Calculated properties

BLYP run on PdCoFe2(110) slab (P4/mmm, tetragonal), 7.8 Å thick film finished: magnetization M = 1.97 μ_B/atom